The reaction Si-N + H2 → Si-H + H-N of one molecule with one Si-N bond in a-SiCN:H with 39 at.% H (modeled as Si36N22C28H54) (one representative reaction site, r(Si–N) = 1.73 Å, first shell of attacked Si: 2 N + 2 C, of leaving N: 1 H + 2 Si, at 121° and 123° from the N–Si bond) was studied in r2SCAN on r2SCAN+rVV10 geometries (remark: not checked against measurements; the glass is a bond-switching model), where its pre-reaction complex (PRC) formation energy from the free gas molecule and the empty glass host equals 0.04 eV.
Within scalar-relativistic Hartree-Fock, the isolated neutral As–Pd diatomic system (spin treatment: unrestricted, state: lowest found) (remark: unlike r2SCAN's) is found to have a net number of unpaired electrons at 1.6 Å of 3 and a net number of unpaired electrons at 1.8 Å of 3.
gaseous Ti(CF3)(OMe)3⁺ (doublet, cation of: trimethoxo(trifluoromethyl)titanium) was studied in ωB97X-D3(BJ), where its titanium–carbon distance (centre to ligand) equals 2.563 Å, its titanium–oxygen distance (centre to ligand) equals 1.732 Å, its θ_min(C–Ti–O) equals 98 deg, its max. bond angle C-Ti-O equals 100 deg and its O-Ti-O bond angle equals 118 deg.
the gas-phase dissociative electron attachment e⁻ + VOBr2 → VOBr⁻ + Br was studied in PBE0-D3(BJ)//ωB97X-D3(BJ) (remark: not checked against measurements), where its thermodynamic threshold energy at 0 K equals 1.49 eV.
pseudomorphic Co/Pt(110) (3 ML) was studied in r2SCAN+rVV10 (remark: the slab's magnetism may be an artefact; two layers have merged into one denser, buckled layer), where its E_vac − EF equals 4.79 eV, its nearest-neighbor distance from the first layer to substrate Pt equals 2.52 Å, its average Bader charge of the first-layer atoms equals 0.36 e, its magnitude of the Hirshfeld spin population N↑ − N↓ per atom in the top layer equals 2.07 μ_B and its top-layer εd relative to EF equals -2.02 eV.
the isolated neutral Ga–Tc diatomic system (putative electronic ground state) was studied in scalar-relativistic r2SCAN, where its highest occupied molecular orbital energy at a separation of 1.3 Å equals -4.10 eV, its highest occupied molecular orbital energy at a separation of 1.4 Å equals -3.49 eV, its highest occupied molecular orbital energy at a separation of 1.5 Å equals -4.00 eV, its highest occupied molecular orbital energy at a separation of 1.6 Å equals -4.13 eV, its highest occupied molecular orbital energy at a separation of 1.8 Å equals -4.37 eV and its highest occupied molecular orbital energy at a separation of 2 Å equals -4.56 eV.
Within scalar-relativistic PBE0, the isolated neutral Si–Fe diatomic system (ΔE = E_pair − ΣE_atom, lowest electronic state identified) (remark: not checked against measurements) is found to have a two-body interaction energy at 1.1 Å separation of 34.54 eV, a two-body interaction energy at 1.2 Å separation of 21.52 eV, a two-body interaction energy at 1.3 Å separation of 13.14 eV, a two-body interaction energy at 1.4 Å separation of 7.734 eV, a two-body interaction energy at 1.5 Å separation of 4.224 eV and a two-body interaction energy at 1.6 Å separation of 1.755 eV.
Within r2SCAN, an additional titanium atom in the amorphous TaC matrix (relaxed from the largest voids, site-averaged) (remark: a learned potential made the glass) is found to have a net Bader charge on Ti at the saddle point of the lowest-barrier jump of 1.44 e, a Bader atomic volume of Ti at the saddle point of the lowest-barrier jump of 9.5 Å³, a m_Ti at the transition state (TS) of the lowest-barrier hop of 0.0 μ_B and a distance between Ti and the closest neighboring atom at the saddle point of the lowest-barrier jump of 2.06 Å.
Within LDA on r2SCAN+rVV10 geometries, a vacuum-separated Hf0.5Zr0.5O2 (-101) slab containing 8 cation layers and constructed from the monoclinic structure (space group P21/c) (alternating Hf/Zr layers, coverage of 1 HCl per 35 Å² surface cell on each side) (remark: not checked against measurements; sensitive to the arrangement of H) is found to have an unsigned vacuum potential jump ΔV_vac between opposite faces of 0.00 eV.
the aqueous cleavage of the Si-N bond of Si(OH)3-NHSiH3 (a cluster model of silicon nitride) by water (helped by NH4⁺) (3 additional explicit water molecules, 1 M etchant, associative mechanism) was studied in ωB97M-V/SMD//B3LYP-D4 (remark: this method missed its lab check; the change with temperature is unreliable; ωB97M-V's Si-N barriers are far below those from measured etch rates), where its Gibbs free energy barrier at 80 °C (largest rise from the reactants or any preceding minimum) equals 83.1 kJ/mol and its decadic logarithm of the Eyring–Polanyi rate per bond in s⁻¹ at 80 °C with etchant at 1 mol dm⁻³ equals 0.6.
1H-WSe2 monolayer, free-standing, with one top-side Se point vacancy and one Pb atom (deposited from above, final relaxed position) was studied in r2SCAN+rVV10, where its net atomic charge of Pb from Bader analysis equals 0.43 e, its Hirshfeld atomic spin moment, Pb equals 0.30 μ_B, its total magnetization equals 2 μ_B and its distance of closest approach between Pb and W atoms equals 3.05 Å.
Within ωB97M-V//PBE0-D3(BJ), the gas-phase reaction WO2(NEt2)2 → WO2(NEt2) + NEt2 (remark: not checked against measurements) is found to have a bond dissociation enthalpy (BDE) at 298 K of 360.6 kJ/mol, a Gibbs free energy of reaction at 298 K and 1 bar of 298 kJ/mol, a Gibbs free energy of reaction at 500 K and 1 bar of 254 kJ/mol and a Gibbs free energy of reaction at 700 K and 1 bar of 211 kJ/mol.
Cu_{Si} in zincblende Si0.5Ge0.5 (an ordered alloy, charge 0, spin 1/2, about Cs symmetry, nucleus: Ge with 4 Si at 2.40 to 2.41 Å, 3.95 Å from the atom with the most spin) was studied in DD-PBE0 on HSE06 geometries (remark: not the lowest state that a search found; not HSE06's ground state; probably depends on the cell's size; a mean over unlike nuclei or directions; sensitive to the k-mesh; rough, as it's sensitive to the k-mesh; the isotropic part lacks core polarization), where its isotropic component of the germanium-73 hyperfine tensor equals -5.21 MHz and its ⁷³Ge anisotropic hf coupling A_aniso (A∥ = A_iso + 2A_aniso) equals -1.89 MHz.
Within PBE0-D3(BJ), gaseous Ti(MeCp)(NMe2)3 is found to have a shortest Ti–C bond distance between the central atom and a ligand of 2.405 Å, a longest center-to-ligand Ti-C distance of 2.428 Å, a central-atom-to-ligand Ti-N distance of 1.922 Å, a partial charge on the central Ti from IAO population analysis of 1.30 e and a Q_Bader of the central Ti of 2.04 e.
Within ωB97M-V/C-PCM//B3LYP-D4, the [B(OH)3-F]⁻ + OH⁻ reaction (B–F bond cleavage, aqueous) (extra explicit H2O: 3, etchant: 1 mol/L, mechanism: dissociative) (remark: this method missed its lab check; continuum solvation is poor at so high a charge) is found to have a Gibbs free energy barrier at 25 °C (largest rise from the reactants or any preceding minimum) of 53.0 kJ/mol and a decadic logarithm of the Eyring–Polanyi rate per bond in s⁻¹ at 25 °C with etchant at 1 mol dm⁻³ of 3.5.
An O atom (bonded to 2 In and 1 Zn; 2.80 Å from the defect) at interstitial H (charge -1; as a hydroxyl; nearest metals Ga at 2.2 Å, Zn at 2.4 Å, In at 2.7 Å, Ga at 2.8 Å and Zn at 2.9 Å) in low-density amorphous InGaZnO4 (5.53 g/cm³) was studied in HSE06 on r2SCAN geometries (remark: such values missed their lab check; a learned potential made the glass; metals trap two of the electrons, and in HSE06 such forms are almost never as stable as charge +1; includes a lasting rearrangement of the glass), where its oxygen-17 quadrupolar coupling C_Q equals 4.73 MHz.